Calculated properties

p(2×2)-reconstructed clean Si(100) with buckled dimers, one impact of a neutral 75 eV Ar atom, incident along the normal, on a line that passes 1.79 Å from Si at the top and 0.84 Å from Si 1.4 Å below the top, slab at 0 K, at the moment of the greatest force on the projectile
functional: RPBE on r²SCAN geometries
remark: not checked against measurements; one trajectory, not a mean
E_pot relative to the resting slab plus the isolated projectile: 21.83 eV

amorphous gallium zinc oxide with an atomic Ga:Zn ratio of 5:1, O atom (bonded to 2 Ga and 1 Zn; 3.39 Å from the defect) at an O vacancy holding two H (charge 0; as two H on metals; the missing O was bonded to 3 Ga; nearest metals Ga at 1.7 Å, Ga at 1.9 Å, Ga at 2.3 Å, Ga at 3.3 Å and Ga at 3.4 Å)
functional: r2SCAN
remark: such values missed their lab check; a learned potential made the glass
¹⁷O quadrupole coupling constant (C_Q): 5.65 MHz
asymmetry ηQ of the quadrupole coupling tensor: 0.43

single Ru adatom on Ta(110) with Bi in a quarter of its top layer
functional: RPBE
remark: not checked against measurements; a lower route may have been missed; the adatom is metastable, as it's lower once it enters or rearranges the surface; it may sink or react before it hops; probably depends on the cell's size; the added element's arrangement is assumed
adatom–substrate atom exchange barrier: 0.336 eV

one H2 molecule on free-standing monolayer 1H-MoS2 with a vacancy of one Mo and three of its S neighbours (cut from the upper face)
functional: r²SCAN+rVV10
remark: r2SCAN+rVV10 missed its lab check on the few such cases measured; the defect has reconstructed, with an atom moved to another site
E_ads,phys (upper side, < 0 if bound): -0.065 eV

cubic GaAs, nickel interstitial, in its lowest form at each charge
functional: HSE06
relaxation volume of the defect with charge 0: 6.8 Å^3
biaxial strain coefficient of the formation energy, (001) plane, tensile strain positive, charge state q = 0: -35 meV/%
strain sensitivity of the defect formation energy under [110] uniaxial tensile stress, signed minimum over orientations (q = 0): -26 meV/%
highest slope of formation energy vs. tensile strain among defect orientations, uniaxial stress along [110], charge 0: -9 meV/%

alpha-Al₂O₃, iridium on the aluminum site, charge -2, spin 1, about C3 symmetry, nucleus: O with 3 Al at 1.77 to 1.89 Å and 1 Ir at 2.13 Å, 2.13 Å from the atom with the most spin, mean of 3 alike
functional: r²SCAN on HSE06 geometries
remark: this charge is never the stable one
eQV_zz/h at the ¹⁷O nucleus: 1.94 MHz
atomic spin population (Voronoi partitioning): 0.066 electrons

substitutional chlorine impurity (Cl_O) in amorphous In-Ga-Zn-O of composition In:Ga:Zn = 2:1:1, at an O site originally bonded to Ga at 1.86 Å, Ga at 1.88 Å, Zn at 2.10 Å, In at 2.14 Å
functional: HSE06
remark: a learned potential made the glass; not checked against measurements; one site in one model
Fermi level, counted upwards from the conduction band minimum, at which the ion takes two electrons and parts into a neutral O vacancy and a distant ion (charge +1): 0.10 eV

amorphous indium gallium zinc oxide with an atomic ratio of In:Ga:Zn = 2:3:1, O atom (bonded to 2 In and 1 Ga; 2.93 Å from the defect) at an O vacancy holding two H (charge 0; as two H on metals; the missing O was bonded to 1 In and 2 Ga; nearest metals Ga at 2.0 Å, In at 2.1 Å, Ga at 2.5 Å, In at 3.0 Å and Ga at 3.4 Å)
functional: LAK on r²SCAN geometries
remark: such values missed their lab check; a learned potential made the glass
¹⁷O quadrupole coupling constant (C_Q): 4.50 MHz